We ran RPBE ΔSCF on r2SCAN+rVV10 geometries on a Cl atom (in Cl4Ta; bonded to Ta) of reacted TaCl5 (split into Cl4Ta (on Ir and O) and Cl (on Ir)) on 0.25 ML O(fcc)/Ir(111)-(2×2) (surface concentration Γ = 0.98 nm⁻²) (remark: not checked against measurements; other products may be lower) and found that its Cl 2p3/2 binding energy shift relative to the average over inequivalent Cl atoms bonded to Ta in gas-phase TaCl5, with the adsorbate-free surface's work function added is -2.37 eV. When pseudomorphic Ni/Os(0001) is calculated with r2SCAN+rVV10 (remark: this method missed its lab check on wetting), the layer 1 addition energy per atom, relative to the equilibrium bulk metal (negative: wets) is -0.08 eV, the layer 2 addition energy per atom, relative to the equilibrium bulk metal is 0.22 eV, the layer 3 addition energy per atom, relative to the equilibrium bulk metal is 0.23 eV, the difference in surface energy between the 1 ML-covered and clean substrate, film atoms referenced to the bulk metal is -0.20 J m-2, the adsorption energy per atom of the first monolayer, free-atom reference (positive = exothermic) is 4.93 eV and the ΔE_bury per atom (first ML beneath one substrate layer) is 0.67 eV.